At the r2SCAN level, Cu$_2$SnSeTe$_2$ (Cmc2$_1$) shows a volumetric mass density of 5.969 g/cm3, a mean nearest-neighbour distance of 2.512 Å, a lattice parameter a of 12.73 Å, a lattice parameter b of 7.264 Å, a cell length c of 6.981 Å and an average distance from the Sn site to its 4 nearest neighbors of 2.726 Å.
At the r2SCAN level, Al$_2$B$_4$SbAs$_5$ (Cm) shows a volumetric mass density of 4.744 g/cm3, a mean nearest-neighbour distance of 2.161 Å, a lattice parameter a of 13.43 Å, a lattice parameter b of 3.582 Å, a cell length c of 8.985 Å and a conventional unit-cell parameter β of 106.0 degrees.